## LaLi2NaP2 (space group P-3m1)
r²SCAN results
E_f: -1.11 eV/atom

## CsKCa2Bi2 (space group P4mm)
PET-OMat-S (machine-learned potential) results
E_f: -0.69 eV/atom

## CH3Cl3Sn (space group Pnma), +2.4% shear strain between [001] and [010]
r2SCAN+D3(BJ) results
average nearest-neighbour interatomic distance: 1.685 angstrom
shortest bond length from Sn to its first coordination sphere: 2.116 angstrom
maximum distance from Sn to its first-shell neighbors: 2.660 angstrom

## AlB5N6 (space group P3m1), (10-10)-plane biaxial strain: -3.6%, cell clamped out of plane
PBE0@PBE results
calculated direct band gap: 7.026 eV

## Zn2Pt5Nb (space group I4/mmm)
WC results
electronic DOS in a window of about ±0.2 eV centered on the Fermi energy: 0.412 states/eV per atom

## AgZnIn2 (space group R-3m), -1.2% biaxial strain in the (0001) plane
r²SCAN results
lattice strain perpendicular to the (0001) planes: 0.979 %

## C8H8O2Te2 (space group P-1), (001) plane strained biaxially by -0.5%
r2SCAN+D3(BJ)-ATM results
energy difference ΔE with respect to the unstrained lattice: 0.057 meV atom⁻¹
mean in-plane stress σ∥ (positive = tensile): -0.128 GPa

## AlRhFeHf (space group F-43m)
r²SCAN results
atomic volume: 14.3 Å³ per atom

## L11 CuPt, (10-10) plane strained biaxially by +0.8%
EAM (force field) results
energy difference ΔE with respect to the unstrained lattice: 1.096 meV atom⁻¹
mean in-plane stress σ∥ (positive = tensile): 1.709 GPa

## Ga3Co2V3 (space group P-62m)
PET-OMat-S (machine-learned potential) results
remark: without LO-TO splitting
highest optical phonon frequency at Γ: 286 1/cm

## Y3Os2Au (space group P4/mmm)
LDA results
remark: doubtful: it includes the strain energy of another functional's geometry
E_f: -0.40 eV/atom

## PbN3Br (space group P2_1/m)
HSE06 results
atomic volume: 18.7 Å³ per atom